First-principles data

transition-state theory on r²SCAN+rVV10 run on bare Mo(110), MoCl5 adsorbed on a full inhibitor layer of benzoic acid (bound by PhCOOH → C7H5O2* + ½ H2; 2.0 per nm²), 1.54 nm² cell (remark: not checked against measurements; with estimated vibrations) finished: Arrhenius activation energy for molecular desorption (400 °C) = 2.32 eV, log10 of the pre-exponential factor for molecular desorption in s⁻¹ at 400 °C = 18.1, log10 of the rate coefficient for molecular desorption in s⁻¹ at 250 °C = -4.3, log10 of the rate coefficient for molecular desorption in s⁻¹ at 400 °C = 0.7, log10 of the rate coefficient for molecular desorption in s⁻¹ at 550 °C = 3.8
transition-state theory on ωB97M-V//r²SCAN+rVV10 run on bare amorphous Al2O3, reaction Ru(tmm)(CO)3 → Ru(tmm)(CO)2* + CO (Ru(tmm)(CO)3 = tricarbonyl(trimethylenemethane)ruthenium) at a full inhibitor layer of aniline (bound by aniline → C6H6N* + H*; 2.7 per nm²), 1.11 nm² cell, gas at 10 Pa (remark: not checked against measurements; an unconfirmed saddle; one patch of a glass that a learned potential made; with estimated vibrations) finished: log10 of the site-normalised net rate (s⁻¹) at 150 °C, parallel reactions not considered = -16.6, log10 of the site-normalised net rate (s⁻¹) at 250 °C, parallel reactions not considered = -13.4, log10 of the site-normalised net rate (s⁻¹) at 350 °C, parallel reactions not considered = -11.1
transition-state theory on r²SCAN+rVV10 run on bare TiN(100), reaction Ru(chd)(CO)3 → Ru(chd)(CO)2* + CO* (Ru(chd)(CO)3 = tricarbonyl(1,3-cyclohexadiene)ruthenium) at a full inhibitor layer of trimethoxy(propyl)silane (bound by Si(nPr)(OMe)3 → SiC5H13O2* + CH3O*; 1.7 per nm²), less one molecule per cell,, 1.78 nm² cell, gas at 10 Pa (remark: not checked against measurements; the product can fall back, so it assumes a further step that takes 1 s; with estimated vibrations) finished: log10 of the site-normalised net rate (s⁻¹) at 150 °C, parallel reactions not considered = -5.5, log10 of the site-normalised net rate (s⁻¹) at 250 °C, parallel reactions not considered = -7.4, log10 of the site-normalised net rate (s⁻¹) at 350 °C, parallel reactions not considered = -8.6
r²SCAN+rVV10 run on Cu (111), bare, reaction [C4H7O2]* + Ru(tmm)(CO)3 → [C4H7O2]Ru(tmm)(CO)2* + CO (Ru(tmm)(CO)3 = tricarbonyl(trimethylenemethane)ruthenium) at a full inhibitor layer of butanoic acid (bound by nPrCOOH → C4H7O2* + ½ H2; 6.1 per nm²), less one molecule per cell,, 1.48 nm² of surface per supercell (remark: an unconfirmed saddle) finished: Bader partial charge on the reacting O atom in the transition-state structure = -1.23 e, Bader partial charge on the reacting Ru atom in the transition-state structure = 0.90 e, Bader partial charge on the reacting C atom in the transition-state structure = 1.15 e